DFT results

At the DFT (r2SCAN) level, ZnCrTeO6 [P-31c] shows a quadrupole coupling size (O) of 6.92 MHz and a highest NQR line (O) of 1.90 MHz.
At the DFT (r2SCAN) level, Mg2Co3Ga [P63/mmc] shows a quadrupole coupling size (Co) of 2.29 MHz, a highest NQR line (Co) of 0.484 MHz, a field gradient Vzz (Ga) of -11.2 ×10²¹ V/m², a field gradient's asymmetry (Ga) of 0.00, a quadrupole coupling size (Ga) of 46.1 MHz and a highest NQR line (Ga) of 23.1 MHz.
According to DFT (r2SCAN), Sc2MgCo9 [R-3m] has a quadrupole coupling size (Mg) of 5.68 MHz and a highest NQR line (Mg) of 1.70 MHz.
At the DFT (r2SCAN) level, MnPt3Zn [C2/c] shows a quadrupole coupling size (Zn) of 7.75 MHz and a highest NQR line (Zn) of 2.32 MHz.
At the r²SCAN+U level, ZnMnCr2O6 [R3] shows a quadrupole coupling size (Mn) of 4.23 MHz and a highest NQR line (Mn) of 1.27 MHz.
According to DFT (r2SCAN), HfPdGa2 [Cmcm] has a quadrupole coupling size (Pd) of 73.6 MHz, a highest NQR line (Pd) of 21.8 MHz, a field gradient Vzz (Ga) of 3.49 ×10²¹ V/m², a field gradient's asymmetry (Ga) of 0.39, a quadrupole coupling size (Ga) of 14.4 MHz and a highest NQR line (Ga) of 7.39 MHz.
At the r²SCAN+U+rVV10 level, C6H18N2O10Te2V2 [P21/c] shows a quadrupole coupling size (V) of 7.53 MHz, a highest NQR line (V) of 1.56 MHz, a field gradient Vzz (Te) of -46.0 ×10²¹ V/m² and a field gradient's asymmetry (Te) of 0.11.
At the DFT (r2SCAN) level, SrPt3Cu2 [P6/mmm] shows a quadrupole coupling size (Cu) of 30.3 MHz and a highest NQR line (Cu) of 15.1 MHz.
According to r²SCAN+rVV10, CsNaTiBr6 [P312] has a quadrupole coupling size (Na) of 0.614 MHz, a highest NQR line (Na) of 0.307 MHz, a field gradient Vzz (Ti) of -0.30 ×10²¹ V/m², a field gradient's asymmetry (Ti) of 0.00, a quadrupole coupling size (Ti) of 1.76 MHz and a highest NQR line (Ti) of 0.378 MHz.
At the r²SCAN+rVV10 level, TlCdAsCl6 [P312] shows a quadrupole coupling size (As) of 1.95 MHz, a highest NQR line (As) of 0.974 MHz, a field gradient Vzz (Cl) of 11.1 ×10²¹ V/m², a field gradient's asymmetry (Cl) of 0.98, a quadrupole coupling size (Cl) of 21.8 MHz and a highest NQR line (Cl) of 12.6 MHz.
At the r²SCAN+U level, Rb2BiCo3F12 [C2/m] shows a quadrupole coupling size (Bi) of 312 MHz and a highest NQR line (Bi) of 51.8 MHz.
According to DFT (r2SCAN), ZrNiRhCu [Pmmm] has a quadrupole coupling size (Ni) of 14.2 MHz, a highest NQR line (Ni) of 8.03 MHz, a field gradient Vzz (Rh) of -11.3 ×10²¹ V/m², a field gradient's asymmetry (Rh) of 0.06, a field gradient Vzz (Cu) of 2.70 ×10²¹ V/m² and a field gradient's asymmetry (Cu) of 0.76.
According to r²SCAN+rVV10, C2H10AlN [P21/c] has a quadrupole coupling size (Al) of 13.0 MHz and a highest NQR line (Al) of 3.57 MHz.
According to DFT (r2SCAN), Sc2RuIn2 [I4/mmm] has a quadrupole coupling size (Ru) of 97.2 MHz, a highest NQR line (Ru) of 29.2 MHz, a field gradient Vzz (In) of 0.56 ×10²¹ V/m², a field gradient's asymmetry (In) of 0.00, a quadrupole coupling size (In) of 10.5 MHz and a highest NQR line (In) of 1.76 MHz.
According to r²SCAN+rVV10, CuC8H16S4Br [I4] has a quadrupole coupling size (S) of 37.7 MHz, a highest NQR line (S) of 20.3 MHz, a field gradient Vzz (Br) of 18.4 ×10²¹ V/m², a field gradient's asymmetry (Br) of 0.00, a quadrupole coupling size (Br) of 138 MHz and a highest NQR line (Br) of 68.8 MHz.
At the DFT (r2SCAN) level, In2GaSn2 [C2/m] shows a quadrupole coupling size (Ga) of 11.9 MHz, a highest NQR line (Ga) of 6.00 MHz, a field gradient Vzz (Sn) of -4.25 ×10²¹ V/m² and a field gradient's asymmetry (Sn) of 0.30.
At the DFT (r2SCAN) level, GaPO4·H2O [C2/c] shows a quadrupole coupling size (H) of 0.160 MHz, a highest NQR line (H) of 0.123 MHz, a field gradient Vzz (P) of -1.31 ×10²¹ V/m² and a field gradient's asymmetry (P) of 0.78.
According to DFT (r2SCAN), Zn6Ga2Al [C2/m] has a quadrupole coupling size (Al) of 5.33 MHz and a highest NQR line (Al) of 1.58 MHz.
According to DFT (r2SCAN), HfZr2In [P4/mmm] has a quadrupole coupling size (Zr) of 5.95 MHz, a highest NQR line (Zr) of 1.78 MHz, a field gradient Vzz (In) of -13.0 ×10²¹ V/m², a field gradient's asymmetry (In) of 0.00, a quadrupole coupling size (In) of 242 MHz and a highest NQR line (In) of 40.3 MHz.
According to DFT (r2SCAN), TiCuAu4 [Pmmm] has a quadrupole coupling size (Cu) of 4.21 MHz and a highest NQR line (Cu) of 2.10 MHz.
According to r²SCAN+rVV10, ThTe2Cl2 [C2/m] has a quadrupole coupling size (Cl) of 8.85 MHz and a highest NQR line (Cl) of 4.87 MHz.
According to DFT (r2SCAN), Ba3SrTa2O9 [P63/m] has a quadrupole coupling size (Ta) of 1101 MHz and a highest NQR line (Ta) of 236 MHz.
According to DFT (r2SCAN), HfNb [P21/m] has a quadrupole coupling size (Nb) of 24.3 MHz and a highest NQR line (Nb) of 3.75 MHz.
According to DFT (r2SCAN), Mg2Pt2In [P4/mbm] has a quadrupole coupling size (In) of 274 MHz and a highest NQR line (In) of 45.6 MHz.
At the r²SCAN+rVV10 level, Rb2MnVS4 [Fddd] shows a quadrupole coupling size (Mn) of 33.1 MHz, a highest NQR line (Mn) of 9.81 MHz, a field gradient Vzz (V) of -7.78 ×10²¹ V/m², a field gradient's asymmetry (V) of 0.30, a quadrupole coupling size (V) of 9.78 MHz and a highest NQR line (V) of 2.08 MHz.
According to r²SCAN+rVV10, Rb2SeBr4Cl2 [I4/mmm] has a quadrupole coupling size (Cl) of 42.3 MHz and a highest NQR line (Cl) of 21.2 MHz.
At the r²SCAN+U level, La2CoFeO6 [Fm-3m] shows a quadrupole coupling size (O) of 3.78 MHz and a highest NQR line (O) of 1.13 MHz.
At the r²SCAN+U level, NiNpMoO6 [P-31c] shows a quadrupole coupling size (Mo) of 7.90 MHz, a highest NQR line (Mo) of 2.37 MHz, a field gradient Vzz (O) of -4.47 ×10²¹ V/m², a field gradient's asymmetry (O) of 0.62, a quadrupole coupling size (O) of 2.77 MHz and a highest NQR line (O) of 0.780 MHz.
According to r²SCAN+rVV10, C5H6BiCl4N [Cc] has a quadrupole coupling size (Bi) of 192 MHz and a highest NQR line (Bi) of 31.6 MHz.
According to r²SCAN+rVV10, Ba4BiP2 [I-42d] has a quadrupole coupling size (Bi) of 10.6 MHz, a highest NQR line (Bi) of 1.76 MHz, a field gradient Vzz (P) of -1.96 ×10²¹ V/m² and a field gradient's asymmetry (P) of 0.17.
At the r²SCAN+rVV10 level, RbLi2Br3 [Immm] shows a quadrupole coupling size (Li) of 0.027 MHz and a highest NQR line (Li) of 0.014 MHz.
According to r²SCAN+rVV10, C6H9ClCuN2O4 [P-1] has a quadrupole coupling size (Cl) of 23.9 MHz and a highest NQR line (Cl) of 12.7 MHz.